Calculated properties

compound; space group; method; longitudinal speed of sound in a polycrystal [km/s]; transverse speed of sound in a polycrystal [km/s]; elastic Debye temperature [K]
ZnCd2Ge3As6; C2; DFT-PBEsol; 4.200; 2.182; 251.5
Sn2SiGe; Imm2; PET-MAD-S 1.6 (machine-learned potential); 4.338; 2.461; 267.9
Al4PAsSb2; Amm2; DFT (LDA); 5.516; 3.137; 357.2
Zn2Cd2SSeTe2; Fmm2; DFT-PBEsol; 3.778; 1.881; 209.5
Ta3Rh; Pm-3n; PET-OMAD-S (machine-learned potential); 4.644; 2.523; 327.8
Sr4SeTeS2; Cmmm; DFT-PBEsol; 4.412; 2.590; 275.4
CoSnCl5F; P1; DFT-r2SCAN; 4.163; 2.430; 288.7
TaVB4; Immm; DFT-PBEsol; 8.299; 5.124; 826.9
Zr4BiAs3Se4; Cm; DFT-PBEsol; 4.920; 2.875; 344.9
Mn3Ni2; Immm; DFT-PBEsol; 6.513; 3.247; 496.4
Pd7Al; Fm-3m; GFN1-xTB (tight binding); 4.027; 1.421; 193.2
MgBe2ZnSe2S2; P2; DFT-PBEsol; 5.669; 3.046; 381.1
CdIn2SiAsP3; Cm; DFT-PBEsol; 4.950; 2.678; 309.6
Ag2Ge2Si2As5P; P1; DFT-r2SCAN; 4.652; 2.418; 285.3
Cs3AuO; Pm-3m; SevenNet-0 (machine-learned potential); 2.223; 1.159; 113.0
Fr2MnI5Cl; I4mm; DFT-PBEsol; 1.766; 0.986; 96.35
ScCuIn; F-43m; SevenNet-l3i5 (machine-learned potential); 3.766; 1.630; 199.9
Co2GaGe; Fm-3m; MACE-MPA-0 (machine-learned potential); 5.305; 2.378; 349.6
La2AgCu3; Pmm2; DFT-PBEsol; 3.583; 1.588; 193.8
BeMn3Se4; Cm; DFT-PBEsol; 3.939; 1.830; 221.6
SrLaAgGe; F-43m; MACE-MPA-0 (machine-learned potential); 3.484; 1.934; 212.4
B3As2N; Cmc2_1; GFN1-xTB (tight binding); 9.159; 5.790; 869.9
YScCdAg; F-43m; PET-OMat-S (machine-learned potential); 3.967; 2.024; 236.3
Ca2CuNi2; Immm; DFT-PBEsol; 4.910; 2.645; 336.9
RbKAuAs; Amm2; DFT-PBEsol; 2.479; 1.296; 138.3
InGa3As2SbP; Pm; PET-MAD-S 1.6 (machine-learned potential); 4.482; 2.565; 289.9
BaCa2Zn3O3S3; R3; DFT-PBEsol; 5.178; 2.772; 351.7
HfZr3Ni2Ga6; R3m; DFT-PBEsol; 5.333; 3.019; 399.1
In2GaAl2P3Sb2; Cm; MACE-MPA-0 (machine-learned potential); 4.890; 2.586; 290.4
HfTiGeSi3; C2; DFT-PBEsol; 6.339; 3.854; 511.6
LiMgZrAu; F-43m; PET-MAD-S 1.6 (machine-learned potential); 4.352; 2.297; 291.4
SiGeN2; Pmn2_1; vdW-DF2; 7.325; 4.208; 570.5